TiNbGe4 [F222, orthorhombic] by r2SCAN → cell volume per atom 16.0 A^3/atom
Pb3C2Ge [Imm2] by LAK → electronic density of states near the Fermi level (within about 0.2 eV) 0.155 states/eV per atom
Ge2CO2 [I-4m2, tetragonal] by LDA → cell volume per atom 11.4 A^3/atom
CoAg2Cu2 [R3m, rhombohedral], under biaxial strain of +1% in the (0001) plane by MACE-MPA-0 (machine-learned potential) → E_strain 2.126 meV/atom, mean in-plane normal stress in the tension-positive convention 2.292 GPa
NbF5 [I4/m, tetragonal], cell parameters taken from BiF5 by r2SCAN+D3(BJ) (remark: without LO-TO splitting) → maximum zone-center phonon frequency (no LO-TO splitting) 705 cm^-1
ZrTiMoSi6 [P2, monoclinic] by rev-vdW-DF2 → electronic density of states near the Fermi level (within about 0.2 eV) 0.269 states/eV per atom
Pd4Au3Ag [C2/m, monoclinic], under biaxial strain of +3% in the (100) plane by PBE (remark: doubtful) → E_strain 13.19 meV/atom
ZnCdNi4O8 [F-43m, cubic] by PBEsol → cell volume per atom 10.3 A^3/atom
GeBi2Se2Te2, sheet by PBEsol → calculated energy band gap 0.54 eV
ZrFeBC [P4mm, tetragonal] by PBEsol → net magnetization 0.23 μB per atom
Mo3Ag [Pm-3n, cubic] by optB88-vdW (remark: doubtful: it includes the strain energy of another functional's geometry) → formation energy per atom 0.45 eV atom⁻¹
InAl5 [C2/m, monoclinic] by PBEsol → cell volume per atom 17.8 A^3/atom
beta-Gd2B4O9 by PBE+U → unit cell dimension a 6.265 angstrom, b lattice parameter 6.551 angstrom, lattice parameter c 7.571 angstrom
Au2Cu [P-3m1, trigonal], under biaxial strain of +1.5% in the (0001) plane by EAM (force field) → E_strain 4.677 meV/atom, mean in-plane normal stress in the tension-positive convention 3.147 GPa
Si, under 1.5 GPa by PBEsol → static dielectric constant κ 13.3; vs experiment: Si (Fd-3m) at ambient pressure: static permittivity = 11.8 (298 K)
Fe3MnPtNi [P4mm, tetragonal] by PBEsol (remark: doubtful) → formation energy per atom -0.03 eV atom⁻¹